Simulation summary

| compound | system | theory | remark | relative contribution of the named vibration to the band [%] |
|---|---|---|---|---|
| amorphous SiO2 with 4.1 OH per nm² | band of the bend of OH bonded to Si (mixed with the motion of the slab's own bonds; the 3rd highest in wavenumber of 3 such; one mode per cell) at the reacting site before the step O-H* + SiMe3(NEt2) → O-SiMe2(NEt2)* + CH4, 1.5 nm² cell | r2SCAN+rVV10 | one small patch, and a learned potential made the glass; less sure, as it couples to atoms that were held | 69 |
| clean Ru(0001) surface | band of the rock of CH3 bonded to C (mixed with the skeletal bend at CH bonded to two C and O; the 4th highest in wavenumber of 4 such; one mode per cell) at the reacting site after the step AlMe2(OiPr) → AlMe(OiPr)* + Me*, cell covering 1.0 square nanometres | r2SCAN+rVV10 | the product may have lower forms | 48 |